Calculated properties

When neutral N_i in Ba-Au-Zn-In compound BaAuZnIn (R3m) (32-atom cell, from the pure elements) is calculated with r2SCAN meta-GGA, the ΔE_f is -0.59 eV.

When neutral V_C in ScFeCo2C (scandium iron cobalt carbide) (P4/mmm) (30-atom cell, from the pure elements) is calculated with r2SCAN meta-GGA (remark: doubtful), the ΔE_f is 0.26 eV.

We ran DFT (PBEsol) on neutral Al_Pd (next to 1 Al, 6 Pd and 7 Sc) in Sc-Pd-Al compound Sc2Pd3Al (P-3m1) (48-atom cell, from the pure elements) and found that its ΔE_f is 0.89 eV.

When neutral V_Na (site 1 of 2) in sodium hexafluorogallate (R-3) (30-atom cell, from the pure elements) is calculated with HSE06 hybrid DFT (remark: doubtful: it includes the strain energy of another functional's geometry), the ΔE_f is 7.75 eV.

When neutral H_i in Ga6AlBAs8 (Pm) (32-atom cell, from the pure elements) is calculated with MACE-MPA-0+D3(BJ) (machine-learned potential), the ΔE_f is -0.15 eV.

When a neutral N vacancy (next to 3 Mo and 3 V) in VMo3N4 (P-6m2) (32-atom cell, from the pure elements) is calculated with r2SCAN meta-GGA, the ΔE_f is 2.89 eV.

When neutral V_Te in Pt2BiTe3 (platinum bismuth telluride) (P-3m1) (36-atom cell, from the pure elements) is calculated with HSE06 hybrid DFT (remark: doubtful: it includes the strain energy of another functional's geometry), the ΔE_f is 1.91 eV.

When a neutral Ac-on-K antisite in KAcSeTe (R3m) (28-atom cell, from the pure elements) is calculated with DFT (PBEsol), the ΔE_f is 0.08 eV.

When neutral V_Cu (site 1 of 3) in Cu5S4 (copper sulfide) (I-42m) (36-atom cell, Cu-rich) is calculated with optPBE-vdW (remark: doubtful: it includes the strain energy of another functional's geometry), the ΔE_f is -0.29 eV.

When neutral V_As (4-fold site) in molybdenum diarsenide (Cmc21) (36-atom cell, As-rich) is calculated with DFT-LDA (remark: doubtful: it includes the strain energy of another functional's geometry), the ΔE_f is 3.26 eV.

When neutral V_Cu (site 1 of 7) in Au-Cu-Zn compound AuCu14Zn (Amm2) (48-atom cell, from the pure elements) is calculated with HSE06 hybrid DFT (remark: doubtful: it includes the strain energy of another functional's geometry), the ΔE_f is 1.04 eV.

When neutral V_Mo (site 2 of 2) in TaWMo2N4 (tantalum tungsten molybdenum nitride) (C2) (24-atom cell, from the pure elements) is calculated with HSE06 hybrid DFT (remark: doubtful: it includes the strain energy of another functional's geometry), the ΔE_f is -1.83 eV.

When a neutral Se-on-Hg antisite in HgGa2Se3Te (P1) (35-atom cell, from the pure elements) is calculated with HSE06 hybrid DFT, the ΔE_f is 1.93 eV.

We ran PET-OMat-S (machine-learned potential) on neutral C_i in Mn6N (manganese nitride) (C2/m) (28-atom cell, Mn-rich) and found that its ΔE_f is -0.14 eV.

We ran DFT (PBEsol) on neutral Pt_Rh in Rh-Pt-Sn compound Rh2PtSn (P4/mmm) (32-atom cell, from the pure elements) and found that its ΔE_f is -0.20 eV.

When neutral Pd_Nb (next to 9 Nb and 5 Pd) in Nb-Pd compound Nb5Pd2 (I4/mmm) (35-atom cell, Nb-rich) is calculated with r²SCAN+SOC (remark: doubtful: it includes the strain energy of another functional's geometry), the ΔE_f is 1.01 eV.